According to DFT-r2SCAN, NdNiSi₂ (space group Cmcm, no. 63) has a Nd 5d partial density of states at the Fermi level per eV per Nd atom of 0.55, a Ni 3d partial density of states at the Fermi level per eV per Ni atom of 0.41 and a Si 3p partial density of states at the Fermi level per eV per Si atom of 0.22.

According to r2SCAN+U, ZnCoSi₂O₆ (space group C2/c, no. 15) has a ΔE_hull of 12 meV atom⁻¹ and a mass per unit volume of 4.16 g/cm3.

According to DFT-HSE06, CsNpSbO₆ (space group Imma, no. 74) has a calculated minimum direct band gap of 2.93 eV.

According to DFT-r2SCAN, La₁₀Au₃As₈O₁₀ (space group I4/m, no. 87) has a DOS at EF with SOC of 0.06 per eV per atom.

At the DFT-r2SCAN level, ThCo2SiC (space group Cmcm) shows an average net Bader charge per Th atom of 1.97 e, an average net Bader charge per Co atom of -0.14 e, an average net Bader charge per Si atom of -0.30 e and an average net Bader charge per C atom of -1.40 e.

According to DFT-r2SCAN, La₂Mg₁₆Pd (space group R3m, no. 160) has an EFG tensor eigenvalue Vzz for Pd of 1.84 ×10²¹ V/m², a ηQ(Pd) of 0.00, a Pd quadrupolar coupling magnitude of 29.4 MHz and a highest-frequency Pd NQR line of 8.82 MHz.

According to r2SCAN+rVV10, NaTlTcBr6 (space group P-31c) has an EFG tensor eigenvalue Vzz for Tc of -0.088 ×10²¹ V/m², a ηQ(Tc) of 0.32, a Tc quadrupolar coupling magnitude of 0.274 MHz, a highest-frequency Tc NQR line of 0.045 MHz, an EFG tensor eigenvalue Vzz for Br of 33.5 ×10²¹ V/m² and a ηQ(Br) of 0.20.

At the DFT-r2SCAN level, Li₃B₇O₁₂ (space group P1̄, no. 2) shows a conduction-band effective mass at 6° from the normal to the (001) plane of 0.60 m_0, an effective electron mass at 40° to the a* axis of 0.82 m_0 and a conduction-band effective mass at 35° to the b direction of 0.89 m_0.